Computed values

Q: What does DFT-HSE06 give for VCo3Al2 [P4/mmm]?
A: The volume is 11.9 Å³ per atom.